First-principles data

## Al1 C2 Ge1 V4 (No. 187)
r²SCAN results
surface energy of the easiest face's energetically favored termination at the upper limit of the C chemical potential: 1.45 J m⁻²
work function of the most stable termination of the lowest-energy surface in the C-rich limit: 5.49 eV

## C4 Mo1 Ta4 (No. 87)
r²SCAN results
surface energy of the easiest face's energetically favored termination at the upper limit of the C chemical potential: 2.05 J m⁻²
work function of the most stable termination of the lowest-energy surface in the C-rich limit: 3.72 eV

## Re2C (P63/mmc)
r²SCAN results
surface energy of the easiest face's energetically favored termination at the upper limit of the C chemical potential: 3.55 J m⁻²
work function of the most stable termination of the lowest-energy surface in the C-rich limit: 4.84 eV

## C5 Hf1 Zr5 (No. 8), rich: C
r²SCAN results
surface energy of the easiest face's energetically favored termination at the upper limit of the C chemical potential: 2.44 J m⁻²

## Al1 C3 La3 (No. 51)
r²SCAN results
surface energy of the easiest face's energetically favored termination at the upper limit of the C chemical potential: 0.79 J m⁻²
work function of the most stable termination of the lowest-energy surface in the C-rich limit: 2.39 eV

## α-titanium silicon carbide
r²SCAN results
surface energy of the easiest face's energetically favored termination at the upper limit of the C chemical potential: 2.07 J m⁻²
work function of the most stable termination of the lowest-energy surface in the C-rich limit: 4.01 eV

## cubic dititanium carbide
r²SCAN results
surface energy of the easiest face's energetically favored termination at the upper limit of the C chemical potential: 2.31 J m⁻²
work function of the most stable termination of the lowest-energy surface in the C-rich limit: 4.66 eV

## Hf2Mo2C3 (R-3m), rich: C
r²SCAN results
surface energy of the easiest face's energetically favored termination at the upper limit of the C chemical potential: 1.69 J m⁻²
work function of the most stable termination of the lowest-energy surface in the C-rich limit: 3.78 eV

## V<sub>4</sub>AlC<sub>3</sub> MAX phase (No. 194)
r²SCAN results
surface energy of the easiest face's energetically favored termination at the upper limit of the C chemical potential: 2.14 J m⁻²
work function of the most stable termination of the lowest-energy surface in the C-rich limit: 4.24 eV

## C3 Hf2 Zr2 (No. 15), rich: C
r²SCAN results
surface energy of the easiest face's energetically favored termination at the upper limit of the C chemical potential: 1.96 J m⁻²
work function of the most stable termination of the lowest-energy surface in the C-rich limit: 3.42 eV

## TiNb2C2 (R-3m), rich: C
r²SCAN results
surface energy of the easiest face's energetically favored termination at the upper limit of the C chemical potential: 2.25 J m⁻²
work function of the most stable termination of the lowest-energy surface in the C-rich limit: 4.27 eV

## C4 Nb3 Zr1 (No. 166)
r²SCAN results
surface energy of the easiest face's energetically favored termination at the upper limit of the C chemical potential: 1.59 J m⁻²
work function of the most stable termination of the lowest-energy surface in the C-rich limit: 3.48 eV

## monoclinic Nb<sub>6</sub>C<sub>5</sub> (No. 12)
r²SCAN results
surface energy of the easiest face's energetically favored termination at the upper limit of the C chemical potential: 1.90 J m⁻²
work function of the most stable termination of the lowest-energy surface in the C-rich limit: 3.66 eV

## Zr2NbC3 (Pnma)
r²SCAN results
surface energy of the easiest face's energetically favored termination at the upper limit of the C chemical potential: 1.53 J m⁻²
work function of the most stable termination of the lowest-energy surface in the C-rich limit: 3.49 eV

## C2 Ga1 V5 (No. 71)
r²SCAN results
surface energy of the easiest face's energetically favored termination at the upper limit of the C chemical potential: 2.55 J m⁻²

## C4 Hf2 Ti3 (No. 12)
r²SCAN results
surface energy of the easiest face's energetically favored termination at the upper limit of the C chemical potential: 2.34 J m⁻²

## Hf2SnC MAX phase (P63/mmc)
r²SCAN results
surface energy of the easiest face's energetically favored termination at the upper limit of the C chemical potential: 0.98 J m⁻²
work function of the most stable termination of the lowest-energy surface in the C-rich limit: 5.15 eV

## C7 Nb10 (No. 12)
r²SCAN results
surface energy of the easiest face's energetically favored termination at the upper limit of the C chemical potential: 2.07 J m⁻²
work function of the most stable termination of the lowest-energy surface in the C-rich limit: 3.75 eV

## C1 Ti1 Zr1 (No. 74), rich: C
r²SCAN results
surface energy of the easiest face's energetically favored termination at the upper limit of the C chemical potential: 1.90 J m⁻²
work function of the most stable termination of the lowest-energy surface in the C-rich limit: 3.60 eV

## C3 Hf2 Nb1 (No. 164)
r²SCAN results
surface energy of the easiest face's energetically favored termination at the upper limit of the C chemical potential: 1.70 J m⁻²
work function of the most stable termination of the lowest-energy surface in the C-rich limit: 3.63 eV

## Y3CBi (Cmmm)
r²SCAN results
surface energy of the easiest face's energetically favored termination at the upper limit of the C chemical potential: 0.51 J m⁻²
work function of the most stable termination of the lowest-energy surface in the C-rich limit: 3.78 eV

## C3 Mo2 Zr2 (No. 166), rich: C
r²SCAN results
surface energy of the easiest face's energetically favored termination at the upper limit of the C chemical potential: 1.58 J m⁻²
work function of the most stable termination of the lowest-energy surface in the C-rich limit: 3.72 eV

## C4 Nb1 Ta4 (No. 87)
r²SCAN results
surface energy of the easiest face's energetically favored termination at the upper limit of the C chemical potential: 1.96 J m⁻²
work function of the most stable termination of the lowest-energy surface in the C-rich limit: 3.66 eV

## HfTa3C2 (P-3m1), rich: C
r²SCAN results
surface energy of the easiest face's energetically favored termination at the upper limit of the C chemical potential: 2.28 J m⁻²
work function of the most stable termination of the lowest-energy surface in the C-rich limit: 4.18 eV

## Ag1 C3 Ti4 (No. 194), rich: C
GGA-PBEsol results
surface energy of the easiest face's energetically favored termination at the upper limit of the C chemical potential: 0.82 J m⁻²
work function of the most stable termination of the lowest-energy surface in the C-rich limit: 3.56 eV

## Hf2MoC3 (P-3m1)
r²SCAN results
surface energy of the easiest face's energetically favored termination at the upper limit of the C chemical potential: 1.57 J m⁻²
work function of the most stable termination of the lowest-energy surface in the C-rich limit: 3.62 eV

## C1 La1 Mo2 Si2 (No. 123)
r²SCAN results
surface energy of the easiest face's energetically favored termination at the upper limit of the C chemical potential: 0.71 J m⁻²
work function of the most stable termination of the lowest-energy surface in the C-rich limit: 2.45 eV